{"compound": "InNa₃O₈P₂", "space_group": "No. 12", "system": "N dopant on an O site (site 3 of 3), site fraction 1/24", "method": "r2SCAN meta-GGA", "calculated gap between filled and empty levels [eV]": 1.576}
{"compound": "Cu₂GeHgS₂Se₂", "space_group": "No. 42", "system": "In dopant on a Hg site, site fraction 1/4", "method": "r2SCAN meta-GGA", "calculated gap between filled and empty levels [eV]": 0.000}
{"compound": "SrTiF6", "space_group": "Fm-3m", "system": "V substituting for Ti, 1 in 4", "method": "PBEsol0", "calculated gap between filled and empty levels [eV]": 3.986, "net spin moment of the cell [μB]": 1, "largest spin moment on one atom [μB]": 0.955}
{"compound": "alpha-CuInSe₂", "system": "Tl dopant on an In site, site fraction 1/8", "method": "vdW-DF2", "calculated gap between filled and empty levels [eV]": 0.000}
{"compound": "SZn", "space_group": "No. 156", "system": "Sn dopant on a S site (site 8 of 8), 4.17% Sn-doped", "method": "r²SCAN+rVV10", "remark": "doubtful", "calculated gap between filled and empty levels [eV]": 0.216}
{"compound": "GaIn₅Sb₆", "space_group": "No. 3", "method": "DFT-LDA", "calculated gap between filled and empty levels [eV]": 0.000}
{"compound": "H₄CdCN₂OCl₂", "space_group": "No. 2", "system": "P dopant on an O site, site fraction 1/4", "method": "revM06", "calculated gap between filled and empty levels [eV]": 3.680, "net spin moment of the cell [μB]": 1, "largest spin moment on one atom [μB]": 0.374}
{"compound": "NaVF4", "space_group": "P21/c", "method": "B3LYP", "calculated gap between filled and empty levels [eV]": 3.248, "largest spin moment on one atom [μB]": 1.611}
{"compound": "rhombohedral Sb₂Te₃", "method": "rVV10", "calculated gap between filled and empty levels [eV]": 0.060}
{"compound": "GaBAs2", "space_group": "P3m1", "system": "Cd substituting for Ga, 1 in 9", "method": "WC", "calculated gap between filled and empty levels [eV]": 0.000}
{"compound": "double perovskite Ba₂CoO₆Re", "method": "vdW-DF2", "remark": "not the ground state", "calculated gap between filled and empty levels [eV]": 0.120}
{"compound": "AlAs₄Ga₃", "space_group": "No. 4", "method": "PBEsol+D3(BJ)", "calculated gap between filled and empty levels [eV]": 0.000}